{"compound": "Ge5Si2C", "space_group": "P3m1", "system": "In substituting for Ge (site 4 of 5), 5% In", "method": "DFT-PBEsol", "lattice constant a [Å]": 3.787, "lattice constant c [Å]": 12.66, "mean distance from the doped site to its nearest neighbour [Å]": 2.164, "change in volume per atom [%]": 1.184}
{"compound": "Si2N2O", "space_group": "Cmc21", "system": "Al substituting for Si, 1 in 12", "method": "DFT (LDA)", "remark": "doubtful", "net spin moment of the cell [μB]": 0.000, "largest spin moment on one atom [μB]": 0.000}
{"compound": "NiFeNb2S2", "space_group": "Pm", "method": "PET-OMat-S (machine-learned potential)", "remark": "doubtful: it relaxed to a cell whose proportions differ from the given one's by over 8%", "shear modulus (Hill average) [GPa]": 31.50, "Young's modulus (Hill average) [GPa]": 87.33, "Poisson's ratio (Hill average)": 0.386}
{"compound": "SnHf2S6", "system": "nanosheet", "method": "DFT-PBEsol", "hole mass (harmonic mean over directions) [m_e]": 0.396}